Calculated properties

Crystal; Symmetry; Theory; V/N [A^3/atom]
gallium(III) telluride; Cm; r2SCAN; 32.3
silver astatide; F-43m; LAK; 41.2
Ca3SSe2; P-3m1; optPBE-vdW; 25.5
YSc3Al4Si4; Cm; r²SCAN-L; 17.7